Calculated properties

IrSc3 (Cmcm), 193Ir Mössbauer spectrum by r²SCAN → Ir isomer shift relative to Ir metal 2.77 mm/s
IrMgCa2O6 (C2/m), 193Ir Mössbauer spectrum by r²SCAN → Ir isomer shift relative to Ir metal 0.98 mm/s